Calculated properties

[PET-OMAD-S (machine-learned potential)] GeSiO4 [P-421m], (100) surface, 4.3 Å film: surface energy γ = 1.1 J m⁻²
[DFT-PBEsol] (001) tetragonal barium tin oxide Ba2SnO4 surface [I4/mmm], d_slab = 13.4 Å (remark: doubtful: it includes the strain energy of another functional's geometry): surface energy γ = 0.5 J m⁻²
[MS2] (100) tetragonal Al1 As2 Ga2 Sb1 surface [I-4m2], d_slab = 4.2 Å (remark: doubtful: it includes the strain energy of another functional's geometry): surface energy γ = 0.6 J m⁻²
[DFT-PBE] (001) orthorhombic titanium cobalt silicide TiCoSi surface [Pnma], d_slab = 10.2 Å (remark: doubtful: it includes the strain energy of another functional's geometry): surface energy γ = 2.7 J m⁻²
[DFT (LDA)] (11-20) hexagonal ordered Zr0.5Ti0.5N surface [P-6m2], d_slab = 7.7 Å (remark: doubtful: it includes the strain energy of another functional's geometry): surface energy γ = 2.9 J m⁻²
[PW91] (11-20) hexagonal intermetallic MnFe3 surface [P-6m2], d_slab = 6.1 Å (remark: doubtful: it includes the strain energy of another functional's geometry): surface energy γ = 3.9 J m⁻²
[DFT-PBEsol] Ta2WMo2 [Fmmm], (010) surface, 6.9 Å film: surface energy γ = 3.1 J m⁻²
[rigid-ion Morse (force field)] SrCaTi2O6 [I-42m], (100) surface, 10.8 Å film: surface energy γ = 1.6 J m⁻²